Simulation summary

Compound; Symmetry; Theory; Remark; net spin moment [μ_B/atom]
Hf3Ta2Si3; #193; r²SCAN; -; 0.00
Fe3O2(BO3); P2/m; r2SCAN+U; the magnetic order is undecided; 0.00
Zr2Si3; #59; GGA-PBEsol; -; 0.00
TaMo7Ge4Si12; #139; r²SCAN; -; 0.00
LiIr2O4 spinel; -; r²SCAN; -; 0.14
Sc7Ni3Zn2; #12; r²SCAN; -; 0.00
Pd6Zn2B; #148; r²SCAN; -; 0.00
MnRhTe4; #13; r²SCAN; the magnetic order is undecided; 0.65
Ti6C5N2; #164; r2SCAN+rVV10; -; 0.00
Re2OsGeAs6; #139; r2SCAN+rVV10; -; 0.00
Hf3N4; Pnma; GGA-PBEsol; -; 0.00
Au3Ti8N6; #194; r²SCAN; -; 0.00